| Crystal | Space group | Case | Functional | Remark | Heat of formation [eV per atom] |
|---|---|---|---|---|---|
| orthorhombic MgCdH₄F₈ | F222, orthorhombic | - | SevenNet-0+D3(BJ) (machine-learned potential) | - | -2.1 |
| rhombohedral Ta₃Nb₄ | R3m, rhombohedral | - | SevenNet-0 (machine-learned potential) | - | 0.0 |
| orthorhombic RhPtCuAl₃ | Pmm2, orthorhombic | - | WC | doubtful: it includes the strain energy of another functional's geometry | -0.3 |
| tetragonal ScPtCu₂ | P4/mmm, tetragonal | - | r2SCAN-L | - | -0.5 |
| Sn3Sc6Te11Se | Cm | - | r2SCAN+rVV10 | - | -1.1 |
| tetragonal caesium hexafluoroaluminate (Cs₃AlF₆) | I4/mmm, tetragonal | - | DFT-LDA | - | -3.3 |
| tetragonal YPdAl₅ | P4/mmm, tetragonal | - | GGA-PBEsol | - | -0.5 |
| tetragonal BaHgSb₂ | P4/nmm, tetragonal | - | r²SCAN | - | -0.6 |
| FeCu2Ga3 | P4/mmm | - | PET-OMat-S (machine-learned potential) | - | 0.0 |
| Ti5Mo | P-3m1 | - | RPA@r2SCAN | - | 0.1 |
| monoclinic BaSiP₂O₈ | C2/m, monoclinic | - | GGA-PBEsol | - | -2.7 |
| trigonal NbW₃S₃Se₅ | P3m1, trigonal | - | TPSS | doubtful: it includes the strain energy of another functional's geometry | -0.7 |
| monoclinic Cr₂Ga₂SeS₅ | Cm, monoclinic | ferromagnetic configuration | rev-vdW-DF2 | - | -0.7 |
| tetragonal Ir₂SnB₂ | I4/mmm, tetragonal | - | HSE | doubtful: it includes the strain energy of another functional's geometry | -0.2 |
| hexagonal Ti₄AuAsN₂ | P6̄m2, hexagonal | - | RPA@r2SCAN | - | -1.2 |
| orthorhombic Cu₃MnSe₂S₂ | Cmm2, orthorhombic | - | WC | doubtful: it includes the strain energy of another functional's geometry | -0.3 |